| Formula | Space group | Case | Theory | Remark | Result |
|---|---|---|---|---|---|
| the reaction dmap* + NH3* → Hdmap* + NH2* on Cu(111) | - | Hdmap: 1-dimethylamino-2-propanol, dmap: 1-dimethylamino-2-propoxide | harmonic transition-state theory on rev-vdW-DF2 | this method missed its lab check on barriers | log10 of the forward rate constant in s⁻¹ at 200 °C, per site at unit coverages 3.1; log10 of the forward rate constant in s⁻¹ at 300 °C, per site at unit coverages 4.6; log10 of the forward rate constant in s⁻¹ at 400 °C, per site at unit coverages 5.7; log10 of the reverse rate constant in s⁻¹ at 300 °C, per site at unit coverages 11.6 |
| amorphous Ga2O3 | - | O atom (bonded to 3 Ga; 3.15 Å from the defect) at an O vacancy (charge +2; the missing O was bonded to 3 Ga; nearest metals Ga at 2.1 Å, Ga at 2.4 Å, Ga at 3.0 Å, Ga at 3.2 Å and Ga at 3.5 Å) | r2SCAN | such values missed their lab check; a learned potential made the glass; the structure isn't a minimum in HSE06; includes a lasting rearrangement of the glass | ¹⁷O QCC (C_Q) 5.51 MHz; EFG asymmetry parameter η 0.77 |
| second transition state in the aqueous cleavage of the Si-N bond of SiCl(OH)2-NHSiH3 (a cluster model of nitride with leftover Cl) by H3PO4 | - | 3 further explicit waters, etchant at 1 mol/L, associative path; at this point: 2 H transfers | B3LYP-D4/C-PCM | - | Si–N_LG distance (LG: leaving group) 1.776 Å; absolute value of the imaginary frequency 789 1/cm |
| the gas-phase ligand exchange Sn(CH3)4 + AlH3 → SnH(CH3)3 + AlH2(CH3) | - | - | ωB97X-D3(BJ) | - | entropy change from separated reactants to the transition state on the singlet potential energy surface at 298 K and 1 bar -149.0 J/(mol K); zero-point energy of the singlet transition state relative to the separated reactants 11.7 kJ/mol |
| isolated neutral K–Sc atom pair | - | lowest electronic state found | scalar-relativistic r²SCAN | - | gap from the lowest to the next electron configuration found with the atoms 0.6 Å apart 0.67 eV; gap from the lowest to the next electron configuration found with the atoms 0.7 Å apart 0.94 eV; gap from the lowest to the next electron configuration found with the atoms 0.8 Å apart 0.69 eV; gap from the lowest to the next electron configuration found with the atoms 1 Å apart 0.60 eV; gap from the lowest to the next electron configuration found with the atoms 1.1 Å apart 0.01 eV; gap from the lowest to the next electron configuration found with the atoms 1.2 Å apart 0.17 eV |
| gaseous FeCl2(CO) | - | name: carbonyldichloroiron | r²SCAN-D4//ωB97X-D3(BJ) | not checked against measurements | vertical ionization energy 9.30 eV; adiabatic ionization potential 9.11 eV; vertical first electron affinity 1.79 eV; adiabatic electron affinity Eea 2.79 eV; vertical detachment energy of the anion 3.10 eV |
| gas-phase dissociative ionization e⁻ + B(OMe)3 → B(OMe)2 + OCH3⁺ (rearranged) + 2 e⁻ | - | - | r²SCAN-D4//ωB97X-D3(BJ) | not checked against measurements | thermochemical reaction threshold ΔE(0 K) 12.84 eV |
| amorphous Al2O3 film surface with an areal OH density of 7.2/nm² | - | reaction AlMe2(OiPr) → AlC5H13O(H)* (in which the surface's O-H bond parts, with what it took from the surface in brackets; AlMe2(OiPr) = isopropoxodimethylaluminium), 1.11 nm² cell, gas at 10 Pa | transition-state theory on optB88-vdW//r²SCAN+rVV10 | r2SCAN+rVV10 missed its lab check on sticking probabilities; includes a surface proton's move; no saddle was found; one patch of a glass that a learned potential made; the product can fall back, so it assumes a further step that takes 1 s; the slab has a lower form | common logarithm of the net per-site reaction rate in s⁻¹ at 150 °C, competition from other reactions ignored 0.2; common logarithm of the net per-site reaction rate in s⁻¹ at 250 °C, competition from other reactions ignored 0.3; common logarithm of the net per-site reaction rate in s⁻¹ at 350 °C, competition from other reactions ignored 0.3; common logarithm of the net per-site reaction rate in s⁻¹ at 450 °C, competition from other reactions ignored 0.1 |
| 4H-carborundum | #186 | tantalum in an interstitial position, 4H polytype, charge 0, spin 1/2, about C3v symmetry, nucleus: Ta with 6 C at 2.19 to 2.36 Å and 6 Si at 2.25 to 2.48 Å, part of the defect and with the most spin | r²SCAN on HSE06 geometries | - | Voronoi atomic spin population ρ 0.366 electrons |
| borosilicate glass (Si30B8O72 model, Si:B = 15:4) | - | reaction B-O + H2O → B-OH + H-O of one molecule with one B-O bond, at one 1.36 Å bond picked for a low transition state, with the attacked B bonded to 3 O, and the leaving O to 1 B and 1 Si at an angle of 141° to the bond | transition-state theory on r²SCAN+rVV10 | not checked against measurements; the glass is a bond-switching model; no tunnelling or back reaction | log10(A/s⁻¹) at 900 °C (ZPE term included in A) 13.3 |
| InP | F-43m | slip by 1/2[1-10] on (111), in the shuffle set, with 2×10²⁰ free holes per cm³ | LDA on r²SCAN geometries | not checked against measurements | γus (normal relaxation only) 931 mJ/m² |
| wurtzite ZnS with Ca on 16.7% of the cation sites | - | stress-free, one quasi-random Zn40Ca8S48 cell, single domain | PBEsol | not checked against measurements; uncertain, as one strain is very soft; functionals disagree widely | piezoelectric strain coefficient d33 16.3 pm/V |
| amorphous WO3 with 4.1 OH per nm² (a model of tungsten's native oxide) | - | reaction O-H* + MoO2Br2 → O-MoO2Br* + HBr, 1.46 nm² cell, gas at 10 Pa | transition-state theory on rev-vdW-DF2//r²SCAN+rVV10 | this method missed its lab check on sticking probabilities; one patch of a glass that a learned potential made | common logarithm of the net per-site reaction rate in s⁻¹ at 150 °C, competition from other reactions ignored -1.1; common logarithm of the net per-site reaction rate in s⁻¹ at 250 °C, competition from other reactions ignored -1.2; common logarithm of the net per-site reaction rate in s⁻¹ at 350 °C, competition from other reactions ignored -1.2; common logarithm of the net per-site reaction rate in s⁻¹ at 450 °C, competition from other reactions ignored -1.1 |
| gaseous Me-amd | - | name: the neutral radical of the N,N'-dimethylacetamidinato ligand | ωB97X-D3(BJ) | - | lowest net charge of one CH3 group from Hirshfeld population analysis 0.05 e; Hirshfeld charge of the most positive CH3 group 0.09 e; net charge on each N atom from Hirshfeld population analysis -0.16 e; Hirshfeld partial atomic charge on the carbon without a bonded hydrogen neighbour 0.09 e; lowest net spin Nα − Nβ on one CH3 group (Hirshfeld partitioning) -0.02; highest Hirshfeld spin population on one CH3 group 0.08 |
| gaseous SiCl2I2⁻ | - | doublet, anion of: dichlorodiiodosilane | ωB97X-D3(BJ) | - | zero-point energy 0.123 eV; lowest vibrational frequency in the harmonic approximation 56 1/cm; max. harmonic vib. freq. 501 1/cm |
| bare (110)-oriented surface of rutile-structured SnO2 | - | surface Sn atom (bonded to 5 O, and to Cl of the adsorbate; 1.3 Å below the adsorbate-free surface's top heavy atom; one of 2 alike) beside the adsorbed product of the step MoO2Cl2 → MoO2Cl* + Cl*, coverage 0.78 per nm² | HSE06 ΔSCF on r²SCAN+rVV10 geometries | its lab check passed, but had no case like this; the product may have lower forms | Sn 3d5/2 relative binding energy (substrate line set to zero) 0.19 eV |
| hexagonal Co6ZrGe6 | #191 | r2SCAN structure | HSE06 + Boltzmann transport with a constant mean free path | not checked against measurements | transverse orbital magnetoresistance Δρ/ρ at Bλ = 100 T nm (averaged over three axes) 1.7 %; transverse orbital magnetoresistance Δρ/ρ at Bλ = 1000 T nm (averaged over three axes) 39 %; ordinary (orbital) longitudinal magnetoresistance averaged over three axes at a field–mean-free-path product of 100 T nm 0.59 %; ordinary (orbital) longitudinal magnetoresistance averaged over three axes at a field–mean-free-path product of 1000 T nm 13 % |
| bare (0001)-oriented ruthenium surface | - | F atom (bonded to 3 Ru of the surface) of the adsorbed product of the step MoF6 → MoF5* + F*, coverage 0.99 per nm² | RPBE ΔSCF on r²SCAN+rVV10 geometries | not checked against measurements; the product may have lower forms | chemical shift of the fluorine 1s binding energy relative to fluorine bonded to molybdenum in MoF6 vapour, corrected by adding the work function of the adsorbate-free surface -4.80 eV |
| wurtzite ZnO | P63mc | Ru on Zn's site, charge +3, spin 1/2, about Cs symmetry, nucleus: Zn with 4 O at 1.96 to 2.08 Å, 3.42 Å from the atom with the most spin | PBEsol on HSE06 geometries | - | eQV_zz/h (⁶⁷Zn) 14.6 MHz; Voronoi atomic spin population ρ 0.011 electrons |
| amorphous oxide of In and Ga in the atomic ratio 1:5 | - | In atom (bonded to 6 O; 3.26 Å from the defect) at an O vacancy (charge +2; the missing O was bonded to 2 In and 2 Ga; nearest metals Ga at 2.0 Å, In at 2.4 Å, In at 3.0 Å, Ga at 3.1 Å and In at 3.3 Å) | r2SCAN | not checked against measurements; a learned potential made the glass; includes a lasting rearrangement of the glass; without the cell's charged background, about 0.2 eV higher per unit of positive charge; with the core hole its sign may differ | In 1s binding energy shift in the initial-state approximation, relative to the In mean in the pristine film 0.08 eV; defect-induced initial-state shift in the In 1s binding energy of the same atom 0.02 eV |
| cubic ruthenium monosilicide (RuSi) | #221 | bound S–vacancy pair, with the vacancy on the Ru site,, S next to 6 Si and 2 Ru, including the vacancy's formation, S taken from S2 gas, removed Ru referred to the pure element | RPBE on rescaled r²SCAN geometries | not checked against measurements | solution energy without ZPE correction 4.22 eV; ΔE_sol (with r2SCAN ZPE correction) 4.25 eV |
| Sb atom adsorbed on the surface of a freestanding 1T-PtSe2 monolayer | - | - | r²SCAN+rVV10+SOC | such values missed their lab check | (+/0) charge transition level above the VBM 0.06 eV; (+/0) charge transition level below the CBM 1.34 eV; (+1/0) transition level referenced to vacuum -5.69 eV; (0/−) charge transition level above the VBM 0.64 eV; (0/−) charge transition level below the CBM 0.76 eV; (0/-1) transition level referenced to vacuum -5.11 eV |
| a-InGaZnO4 (low density, 4.75 g/cc) | - | O atom (bonded to 2 In and 1 Zn at 1.90 to 2.11 Å), defect-free, quenched sample 1 | HSE06 on r²SCAN geometries | such values missed their lab check; a learned potential made the glass | ¹⁷O QCC (C_Q) 5.61 MHz |
| H interstitial in an amorphous In-Zn mixed oxide (In:Zn = 1:5 by moles of metal) | - | - | r2SCAN | a learned potential made the glass; not checked against measurements; the RPA puts such levels lower in energy; some of its traps are shallow in r2SCAN, and may ionise in a larger cell | σ[ε(+1/-1)] over samples, each charge at its lowest-energy site 0.22 eV |
| trigonal divanadium nitride (V2N) | #162 | vacancy-mediated migration of aluminum, on V's site, paired with a vacancy of V, rich limits set by the pure elements or spontaneous vacancies, ignoring other compounds | RPBE on r²SCAN geometries | the same calculation in r2SCAN missed its lab check; diffusion in real samples may be far faster | V-rich activation energy for diffusion via equilibrium vacancies 4.86 eV; N-rich activation energy for diffusion via equilibrium vacancies 3.59 eV |
| hexagonal AlTi2C | #194 | bound O–vacancy pair, with the vacancy on the C site,, O next to 6 Ti, including the vacancy's formation, O taken from O2 gas, removed C referred to the pure element | r2SCAN | not checked against measurements | solution energy without ZPE correction -3.63 eV; ZPE-corrected solution energy -3.59 eV |
| freestanding (001)-oriented Hf0.5Zr0.5O2 thin film 6 cation layers thick, cut from the ferroelectric orthorhombic Pca2_1 phase | - | polar axis c, Hf and Zr in alternate planes, with 1 HCl taken up on each face per 26 Å² cell, faces named by its polarization as cut | r²SCAN+rVV10 | not checked against measurements | total energy of the corresponding bulk phase relative to the bulk m-phase (P21/c) 39.3 meV per cation |
| diamond-cubic Ge | Fd-3m | C on Ge's site next to interstitial H, at the measured lattice, charge -1, C3v symmetry, local vibrational mode: the 2nd highest of 4, a bend or wag of H across its bond to C, 2-fold degenerate | HSE06 | - | vibrational wavenumber in the harmonic approximation using a cell with 64 sites and a single k point 1088 1/cm |
| amorphous MoO3 surface bearing 4.1 OH groups per square nanometer, a model of the native oxide on Mo metal | - | reaction MoCl5 → MoCl4* + Cl* at a full inhibitor layer of ethanol (bound by EtOH + OH* → C2H5O* + H2O; 3.4 per nm²), less one molecule per cell,, 1.46 nm² cell | rev-vdW-DF2//r²SCAN+rVV10 | not checked against measurements; one patch of a glass that a learned potential made | reaction energy to the adsorbed products, relative to the separated reactants -1.35 eV |
| AlHCl(ads) → AlCl(ads) + H(ads) on IrAl(110) with mixed Al/Ir termination | - | - | optB88-vdW//rev-vdW-DF2 | the same calculation in rev-vdW-DF2 missed its lab check; a bond is so stretched that an adsorbate may be little more than its pieces | activation barrier relative to the adsorbed reactant 0.14 eV |
| an isolated pair of neutral B and Cs atoms | - | lowest electronic state found, relative to the separate atoms | scalar-relativistic ωB97M-V | not checked against measurements | interaction energy ΔE_int at 1.2 Å 30.59 eV; interaction energy ΔE_int at 1.3 Å 20.43 eV; interaction energy ΔE_int at 1.4 Å 13.70 eV; interaction energy ΔE_int at 1.5 Å 9.239 eV; interaction energy ΔE_int at 1.6 Å 6.248 eV; interaction energy ΔE_int at 1.8 Å 2.727 eV |
| interstitial O atom in the vicinity of the a-HfO2/a-In3GaZn2O8 interface | - | 1.8 Å into the amorphous In3GaZn2O8 from interface 1, bonded to 1 Hf + 1 In + 1 O at charge +2, bonded to 2 Hf + 1 Zn at charge -2 | HSE06 | one site in one model; its depth differs with its charge | net spin polarization N↑ − N↓ in charge state -2 0.00 μB; distance from the O atom to its nearest bonded neighbor, Hf, in the -2 charge state 1.933 Å; IAO atomic charge of O for the defect in charge state -2 -0.92 e |